HSE06 predicts that a single Si vacancy in the near-interface region of SiO2 on (111)-oriented Si (Δz = 0.7 Å into Si from interface 2, bonded to 1 O, 3 Si) (remark: one site in one model) has a net spin magnetic moment in charge state 0 of 0.00 μB and a shortest distance between neighboring atoms across the vacancy, O-Si, charge state 0 of 1.71 Å.
r2SCAN ΔSCF gives a Zn atom (neighbours O at 1.90, 1.92, 1.99 and 2.08 Å; nearest metal Zn at 2.83 Å) in amorphous 1:3:6 indium-gallium-zinc oxide (quenched structure 5, no defects) (remark: not checked against measurements; a learned potential made the glass) a Zn 2p binding energy relative to the average for zinc in the defect-free film of -0.04 eV.
r2SCAN+rVV10 predicts that the reaction N-H* + SiH3(NiPr2) → N-SiH3* + HNiPr2 (first ligand exchange) on aminated monoclinic HfO2(001), with 3.8 bridging NH2 and 3.8 bridging OH per nm² (simulation cell of area 1.06 nm²) (remark: charges from the smooth valence density) has a Bader charge on the reacting H atom in the transition state of 0.49 e and a Bader charge on the reacting Si atom in the transition state of 2.86 e.
r2SCAN on HSE06 geometries predicts that the La–W complex (La_Hf–W_Hf) in ordered Hf0.5Zr0.5O2 in Pc, monoclinic (polar orthorhombic phase, Hf and Zr in alternate (001) planes, charge -2, spin 3/2, about C1 symmetry, nucleus: W with 6 O at 2.07 to 2.19 Å, part of the defect and with the most spin) has a spin density integrated over the atom's Voronoi cell of 2.122 electrons.
PBEsol on HSE06 geometries gives Ge on C's site next to O on C's site in C in Fd-3m (charge -1, spin 1/2, about C1 symmetry, nucleus: C with 4 C at 1.52 to 1.55 Å, 2.29 Å from the atom with the most spin) a ¹³C isotropic hyperfine parameter a_iso of 51.7 MHz, a dipolar part of the ¹³C hyperfine interaction, (A∥ − A_iso)/2 of 4.47 MHz and a spin density integrated over the atom's Voronoi cell of 0.044 electrons.
LAK on r2SCAN geometries gives a Zn atom (bonded to 4 O; 3.53 Å from the defect) at an O vacancy holding one H (charge +1; as H on metal; the missing O was bonded to 4 Zn; nearest metals Zn at 1.6 Å, Zn at 2.0 Å, Zn at 2.1 Å, Zn at 2.9 Å and Zn at 3.5 Å) in amorphous Ga-Zn oxide (Ga:Zn = 1:5) (remark: such values missed their lab check; a learned potential made the glass) a ⁶⁷Zn quadrupole coupling constant (C_Q) of 14.6 MHz.
RPBE gives Ge-segregated Ru(0001)/TaN(0001) coincidence interface, with TaN in the WC prototype and Ta-terminated (areal solute density 1/1.01 nm⁻², commensurate 16:13 surface cells, θ = 13.9°, ε(TaN) = 2.2%, 2.2%) (remark: the same calculation in r2SCAN missed its lab check; an idealized interface, with no sites tried inside the TaN; the conductor would break within itself first) a ΔW_sep per solute atom (Rice-Wang), solute on the Ru fracture surface, negative for embrittlement of -0.98 eV.
TASK on r2SCAN geometries predicts that BN in the cubic F-43m structure with 1.56% of the N atoms replaced by Ge (1.3×10²¹ cm⁻³) (without spin-orbit coupling, r2SCAN cell size and shape kept as before doping, periodically spaced neutral dopants, local point group 3m) (remark: not checked against measurements; another form is close in energy, and other methods may prefer it) has a calculated mean energy of the second-lowest minority-spin Ge p level in the gap (above the valence band edge) of 2.97 eV, a calculated bottom of the second-lowest minority-spin Ge p level in the gap (above the valence band edge) of 2.81 eV, a calculated top of the second-lowest minority-spin Ge p level in the gap (above the valence band edge) of 3.21 eV, a filling of the second-lowest minority-spin Ge p level in the gap of 0.0 % and a share on Ge of the second-lowest minority-spin Ge p level in the gap of 37 %.
HSE06-D3(BJ)//r2SCAN+rVV10 gives the reaction O-H* + O-SnCl3* → (O)2SnCl2* + HCl (later ligand exchange; following O-H* + SnCl4 → O-SnCl3* + HCl; the grafted Sn is bonded to one O and one OH of the surface) on hydroxylated rutile SnO2(110) with 4.7 on-top OH and 4.7 bridging OH per square nanometre (surface supercell of 1.29 nm²) (remark: r2SCAN+rVV10 missed its lab check on barriers; sensitive to the slab's thickness) a forward reaction barrier, Ea,fwd of 1.06 eV, a backward barrier from the adsorbed products of 0.25 eV and an effective energy barrier including the desorption step (largest climb from any state to any later state) of 1.32 eV.
r2SCAN gives an O atom (bonded to 3 Zn; to 4 Zn without the defect; 3.74 Å from the defect) at an O vacancy holding one H (charge +1; as H on metal; the missing O was bonded to 2 Ga and 2 Zn; nearest metals Ga at 1.8 Å, Ga at 2.1 Å, Zn at 2.4 Å, Zn at 2.4 Å and Zn at 3.5 Å) in Ga-Zn-O in the amorphous phase (Ga:Zn at. ratio 1:1) (remark: not checked against measurements; a learned potential made the glass; without the cell's charged background, about 0.2 eV higher per unit of positive charge; with the core hole its sign may differ) an initial-state O 1s core-level binding energy shift relative to the O average in the defect-free film of -0.70 eV and an O 1s BE shift (initial state only, same atom, defective minus pristine) of -0.45 eV.
HISS predicts that a vacancy on the P site near the interface of HfO2 and In-terminated InP (001) (2.0 Å into the InP from interface 2, the lower cation-terminated (001) face of InP against HfO2, at a site bonded to 4 In, Fermi level at the VBM of InP, against black P) (remark: one site in one model; not checked against measurements) has a formation energy for a defect charge of +3 of 0.34 eV, a formation energy for a defect charge of +2 of 1.19 eV, a formation energy for a defect charge of +1 of 1.70 eV and a formation energy for a defect charge of -2 of 6.66 eV.
optB88-vdW on rev-vdW-DF2 geometries predicts that an ordered monolayer of the phosphonic acid C11H25O4P (R-PO(OH)2 → RPO3H* + ½ H2, R = 11-hydroxyundecyl) on clean nickel (111) surface (4.81 molecules/nm², 1 per cell) (remark: not checked against measurements; noisy by about 0.05 eV) has a substrate work function before coating of 5.39 eV.
HSE06 on r2SCAN geometries gives an In atom (bonded to 5 O and 1 H; to 6 O without the defect; 2.38 Å from the defect) at an O vacancy holding two H (charge +2; as one H on metal and a hydroxyl; the missing O was bonded to 2 In and 2 Zn; nearest metals Zn at 1.8 Å, In at 2.4 Å, In at 2.4 Å, Zn at 2.8 Å and Zn at 3.6 Å) in In-Zn-O in the amorphous phase (In:Zn at. ratio 1:5) (remark: such values missed their lab check, which had only other elements; a learned potential made the glass) a ¹¹⁵In quadrupole coupling C_Q (eQV_zz/h) of 244 MHz.
PBEsol on r2SCAN geometries gives Ni interstitial in a-Al3O3N (q = 0, cell-to-cell mean) (remark: not checked against measurements; a learned potential made the glass; a lower path may be missing) a barrier to diffuse 10 Å from its lowest-energy site of 2.15 eV.
optB88-vdW//rev-vdW-DF2 gives the surface reaction SiH3Cl(ads) → SiH3(ads) + Cl(ads) on Co/Si-terminated CoSi(100) with 13.7 Si adatoms per nm² (A = 1.17 nm²) (remark: not checked against measurements) a reaction energy with each species adsorbed separately of -1.13 eV.
r2SCAN + Landauer transport predicts that C_Si substitutional defect at the Σ9 (221)/[1-10] symmetric tilt GB in fluorite CoSi2 (0.79 at/nm² of solute) (remark: this method missed its lab check on pure metals' clean boundaries; may not be converged) has a ΔγGB (specific resistance change from the clean GB) of 0.39 fΩ m², a RA of 2.38 fΩ m², a mean reflection coefficient for electrons of 65.9 % and an areal Landauer conductance of 0.2773 ×10¹⁵ S/m².